DFT results

formula	symmetry	case	method	remark	E<sub>surf</sub> [J/m2]
Bi<sub>2</sub>LaLi<sub>3</sub>	P-3m1, trigonal	(10-10) slab, d<sub>slab</sub> = 16.2 Å	PBE+D3	doubtful: it includes the strain energy of another functional's geometry	1.09
AgGaTe2	I-42d	(110) surface, 11.1 Å film	LDA	doubtful: it includes the strain energy of another functional's geometry	0.41
I<sub>2</sub>Sr	Pnma, orthorhombic	(001) slab, d<sub>slab</sub> = 4.3 Å	PBE	-	0.19
Ba<sub>2</sub>Ge<sub>4</sub>Ni<sub>5</sub>	C2/m, monoclinic	(100) slab, d<sub>slab</sub> = 10.8 Å	WC	doubtful: it includes the strain energy of another functional's geometry	1.20
Cd<sub>5</sub>S<sub>2</sub>Se<sub>2</sub>Te	Imm2, orthorhombic	(100) slab, d<sub>slab</sub> = 4.3 Å	r²SCAN	doubtful: it includes the strain energy of another functional's geometry	0.30
C<sub>2</sub>SiTa	P3m1, trigonal	(11-20) slab, d<sub>slab</sub> = 8.0 Å	PET-OMat-S (machine-learned potential)	-	1.80
alpha-Ga2O3	R-3c	(0001) surface, 6.7 Å film	PBEsol	-	1.02
ordered Mg<sub>0.5</sub>Cd<sub>0.5</sub>Se	I-42d, tetragonal	(110) slab, d<sub>slab</sub> = 6.4 Å	PBE+D3(BJ)	doubtful: it includes the strain energy of another functional's geometry	0.61